Calculations on cubic NaCl (110) on orthorhombic SrGd2O4 (001) with r2SCAN+rVV10 yield a work of separation of 0.614 J/m², a shortest distance across of 2.17 Å and an interface dipole of -0.553 eV.
With r2SCAN+rVV10, we obtain for 1T'-MoTe2 (001) on rhombohedral LiPb (11-20) a work of separation of 0.502 J/m², a shortest distance across of 2.84 Å and a contact potential of 0.881 eV.
Calculations on cubic LiBr (100) on spinel MgIn2S4 (100) with r2SCAN+rVV10 yield a work of separation of 0.241 J/m², a shortest distance across of 2.53 Å and an interface dipole of -0.262 eV.
With r2SCAN+rVV10, we obtain for fluorite-type NiSi2 (110) on eulytite-type Bi4Ge3O12 (110) (remark: this method failed a lab check: work of separation) a work of separation of 1.14 J/m².
Calculations on cubic KCl (100) on chalcopyrite ZnSnSb2 (100) with r2SCAN+rVV10 yield a work of separation of 0.115 J/m², a shortest distance across of 3.56 Å and an interface dipole of -0.152 eV.
Calculations on orthorhombic Mg2SiO4 (100) on orthorhombic ScAlN2 (100) [wurtzite (11-20)] with r2SCAN+rVV10 yield a work of separation of 1.51 J/m², a shortest distance across of 2.03 Å and an interface dipole of -0.988 eV.
With r2SCAN+rVV10, we obtain for hexagonal BN (0001) on hexagonal ZnS (0001)A [4H polytype] a work of separation of 0.175 J/m², a shortest distance across of 3.37 Å and an interface dipole of -0.0875 eV.
Calculations on orthorhombic Ag3Sn (100) on cubic MgS (100) with r2SCAN+rVV10 (remark: this method failed a lab check: work of separation) yield a work of separation of 0.499 J/m².